Computed values

At the r2SCAN+rVV10 level, Br₄F₂HfTl₂ in No. 12 shows an avg. Bader charge (Tl) of 0.77 e, an avg. Bader charge (Hf) of 2.55 e, an avg. Bader charge (Br) of -0.64 e and an avg. Bader charge (F) of -0.77 e.
According to r2SCAN+rVV10, cesium lithium bromide (CsLi₂Br₃) in No. 71 has an avg. Bader charge (Cs) of 0.84 e, an avg. Bader charge (Li) of 0.90 e and an avg. Bader charge (Br) of -0.88 e.
According to DFT-r2SCAN, the Mg-Pd-Ag compound Mg₅Pd₄Ag in No. 123 has an avg. Bader charge (Mg) of 1.58 e, an avg. Bader charge (Pd) of -1.65 e and an avg. Bader charge (Ag) of -1.29 e.
At the DFT-r2SCAN level, the Pd-Pt-Ga compound Pd₄Pt₃Ga in No. 12 shows an avg. Bader charge (Pd) of 0.04 e, an avg. Bader charge (Pt) of -0.36 e and an avg. Bader charge (Ga) of 0.93 e.
According to DFT-r2SCAN, YCo3Si7 in R-3c has an avg. Bader charge (Y) of 1.69 e, an avg. Bader charge (Co) of -0.76 e and an avg. Bader charge (Si) of 0.08 e.
At the DFT-r2SCAN level, manganese iridium phosphide (MnIrP) in No. 62 shows an avg. Bader charge (Mn) of 0.98 e, an avg. Bader charge (Ir) of -0.63 e and an avg. Bader charge (P) of -0.35 e.
At the r2SCAN+U level, strontium titanium niobium oxide (Sr₃TiNb₂O₉) in No. 164 shows an avg. Bader charge (Sr) of 1.63 e, an avg. Bader charge (Ti) of 2.22 e, an avg. Bader charge (Nb) of 2.58 e and an avg. Bader charge (O) of -1.36 e.
At the DFT-r2SCAN level, the Fe-Ni compound Fe₃Ni₂ in No. 53 shows an avg. Bader charge (Fe) of 0.19 e and an avg. Bader charge (Ni) of -0.28 e.
According to DFT-r2SCAN, Ca3MgPa2N6 in C2/m has an avg. Bader charge (Ca) of 1.46 e, an avg. Bader charge (Mg) of 1.71 e, an avg. Bader charge (Pa) of 2.48 e and an avg. Bader charge (N) of -1.84 e.
According to DFT-r2SCAN, palladium zirconium fluoride (PdZrF₆) in No. 163 has an avg. Bader charge (Pd) of 1.41 e, an avg. Bader charge (Zr) of 2.89 e and an avg. Bader charge (F) of -0.72 e.
According to DFT-r2SCAN, the Ti-Pt-Al compound TiPt₉Al₂ in No. 123 has an avg. Bader charge (Ti) of 1.70 e, an avg. Bader charge (Pt) of -0.66 e and an avg. Bader charge (Al) of 2.14 e.
At the r2SCAN+rVV10 level, rhodium niobium telluride (RhNb₅Te₁₂) in No. 12 shows an avg. Bader charge (Rh) of -0.18 e, an avg. Bader charge (Nb) of 1.22 e and an avg. Bader charge (Te) of -0.49 e.
According to r2SCAN+rVV10, C₁₀H₁₂O₄N₂ in No. 2 has an avg. Bader charge (C) of 0.50 e, an avg. Bader charge (H) of 0.21 e, an avg. Bader charge (O) of -1.23 e and an avg. Bader charge (N) of -1.31 e.
At the r2SCAN+rVV10 level, bismuth aluminum bromide (Bi₅Al₃Br₁₂) in No. 167 shows an avg. Bader charge (Bi) of 0.44 e, an avg. Bader charge (Al) of 2.36 e and an avg. Bader charge (Br) of -0.77 e.
At the r2SCAN+rVV10 level, RbTlCdBr4 in P21/m shows an avg. Bader charge (Rb) of 0.86 e, an avg. Bader charge (Tl) of 0.70 e, an avg. Bader charge (Cd) of 0.99 e and an avg. Bader charge (Br) of -0.64 e.
At the DFT-r2SCAN level, lanthanum iridium palladium germanide (La₂IrPdGe₄) in No. 38 shows an avg. Bader charge (La) of 1.57 e, an avg. Bader charge (Ir) of -1.25 e, an avg. Bader charge (Pd) of -0.86 e and an avg. Bader charge (Ge) of -0.26 e.
At the DFT-r2SCAN level, MnCoSi in P-62m shows an avg. Bader charge (Mn) of 0.67 e, an avg. Bader charge (Co) of -0.40 e and an avg. Bader charge (Si) of -0.27 e.
According to r2SCAN+U, Fe2HfF8 in I-42m has an avg. Bader charge (Fe) of 1.64 e, an avg. Bader charge (Hf) of 2.94 e and an avg. Bader charge (F) of -0.78 e.
According to DFT-r2SCAN, Mg3MoO6 in R-3 has an avg. Bader charge (Mg) of 1.77 e, an avg. Bader charge (Mo) of 2.92 e and an avg. Bader charge (O) of -1.37 e.
According to r2SCAN+U, europium vanadium molybdenum oxide (Eu₂VMoO₆) in No. 2 has an avg. Bader charge (Eu) of 1.84 e, an avg. Bader charge (V) of 2.00 e, an avg. Bader charge (Mo) of 2.29 e and an avg. Bader charge (O) of -1.33 e.
At the DFT-r2SCAN level, the Mg-Ti-Pd compound MgTi₆Pd₁₂ in No. 148 shows an avg. Bader charge (Mg) of 1.61 e, an avg. Bader charge (Ti) of 1.37 e and an avg. Bader charge (Pd) of -0.82 e.
According to DFT-r2SCAN, strontium ruthenium vanadium oxide (SrRuVO₆) in No. 143 has an avg. Bader charge (Sr) of 1.71 e, an avg. Bader charge (Ru) of 2.12 e, an avg. Bader charge (V) of 2.34 e and an avg. Bader charge (O) of -1.03 e.
At the DFT-r2SCAN level, the Au-Zn compound Au₇Zn₃ in No. 12 shows an avg. Bader charge (Au) of -0.29 e and an avg. Bader charge (Zn) of 0.68 e.
According to r2SCAN+rVV10, cesium neodymium mercury selenide (CsNdHgSe₃) in No. 63 has an avg. Bader charge (Cs) of 0.81 e, an avg. Bader charge (Nd) of 1.89 e, an avg. Bader charge (Hg) of 0.23 e and an avg. Bader charge (Se) of -0.98 e.
According to r2SCAN+rVV10, cobalt tantalum selenide (CoTaSe₂) in No. 14 has an avg. Bader charge (Co) of 0.02 e, an avg. Bader charge (Ta) of 1.42 e and an avg. Bader charge (Se) of -0.72 e.
At the DFT-r2SCAN level, yttrium cobalt rhodium germanide (YCoRhGe₂) in No. 119 shows an avg. Bader charge (Y) of 1.77 e, an avg. Bader charge (Co) of -0.16 e, an avg. Bader charge (Rh) of -0.89 e and an avg. Bader charge (Ge) of -0.36 e.
At the DFT-r2SCAN level, Ca8Pt2Sb in C2/m shows an avg. Bader charge (Ca) of 1.18 e, an avg. Bader charge (Pt) of -3.52 e and an avg. Bader charge (Sb) of -2.41 e.
According to DFT-r2SCAN, the Sr-Au-Ga-Bi compound Sr₂Au₃Ga₄Bi in No. 115 has an avg. Bader charge (Sr) of 1.43 e, an avg. Bader charge (Au) of -1.17 e, an avg. Bader charge (Ga) of 0.20 e and an avg. Bader charge (Bi) of -0.17 e.
At the DFT-r2SCAN level, the Sr-Ag-In compound SrAgIn₁₁ in No. 12 shows an avg. Bader charge (Sr) of 1.42 e, an avg. Bader charge (Ag) of -0.37 e and an avg. Bader charge (In) of -0.09 e.
At the r2SCAN+U+rVV10 level, sodium yttrium cobalt chloride (NaYCoCl₆) in No. 163 shows an avg. Bader charge (Na) of 0.89 e, an avg. Bader charge (Y) of 2.19 e, an avg. Bader charge (Co) of 1.29 e and an avg. Bader charge (Cl) of -0.73 e.
According to DFT-r2SCAN, YPt2Sn in Cmcm has an avg. Bader charge (Y) of 1.82 e, an avg. Bader charge (Pt) of -1.19 e and an avg. Bader charge (Sn) of 0.55 e.
According to DFT-r2SCAN, VPd2 in Immm has an avg. Bader charge (V) of 1.15 e and an avg. Bader charge (Pd) of -0.57 e.